Calculated properties

Rh2NiGa (space group Fm-3m) by r²SCAN → σ_abs/V for a small spherical nanoparticle in water at λ = 400–700 nm 13 μm²/μm³, σ_abs/V for a small spherical nanoparticle in water at λ = 700–1350 nm 3.1 μm²/μm³
Ni4Cu2Si7 (space group C2/m, no. 12) by r²SCAN → σ_abs/V for a small spherical nanoparticle in water at λ = 400–700 nm 13 μm²/μm³, σ_abs/V for a small spherical nanoparticle in water at λ = 700–1350 nm 5.7 μm²/μm³
Ba6In2OF (space group Fm-3m) by r2SCAN+rVV10 → σ_abs/V for a small spherical nanoparticle in water at λ = 400–700 nm 29 μm²/μm³, σ_abs/V for a small spherical nanoparticle in water at λ = 700–1350 nm 8.6 μm²/μm³
InSn2Se3 (space group Immm) by r2SCAN+rVV10 → σ_abs/V for a small spherical nanoparticle in water at λ = 400–700 nm 9.7 μm²/μm³, σ_abs/V for a small spherical nanoparticle in water at λ = 700–1350 nm 4.6 μm²/μm³